We ran DFT-PBEsol on the (001) surface of VSiO3 (C2/c) (5.0 Å film) (remark: not the ground state) and found that its largest on-site spin moment is 1.613 μB.
When MgNiP2O7 (C2) is calculated with PBEsol+SOC, the largest on-site spin moment is 1.621 μB and the maximum absolute local orbital moment is 0.173 μB.